DFT results

cubic Si (space group Fd3̄m), chlorine interstitial at the extrinsic Frank partial, Burgers vector 1/3⟨111⟩, line along ⟨110⟩, fault plane (111), core structure: 5/7 ring, with every atom fourfold, one defect per 15.4 Å of line by r²SCAN (remark: not checked against measurements) => charge transition level ε(+1/0) in the bulk, relative to the VBM 0.74 eV
hexagonal SiC (space group P6₃mc), substitutional V on the Si site at the Si-core 30° Shockley partial in the basal plane, 4H polytype, Burgers vector 1/3⟨1-100⟩, line along ⟨11-20⟩, glide plane (0001), core structure: glide set, with its core atoms paired along the line, one defect per 12.3 Å of line by r²SCAN (remark: not checked against measurements) => charge transition level ε(+1/0) at the dislocation core, relative to the bulk VBM 0.80 eV, charge transition level ε(0/-1) at the dislocation core, relative to the bulk VBM 1.71 eV, charge transition level ε(+1/0) in the bulk, relative to the VBM 0.98 eV, charge transition level ε(0/-1) in the bulk, relative to the VBM 1.76 eV